Computed values

formula & symmetry & method & interlayer sliding barrier [meV/Å²] & sliding energy barrier (higher value if there are two interlayer gaps) [meV/Å²] \\
\hline
WBSe & R$\bar{3}$m & r²SCAN+rVV10 & 2.95 & 2.95 \\